Computed values

WN [Pm-3m], (310) surface by DFT-r2SCAN => E_surf 2.58 J m⁻²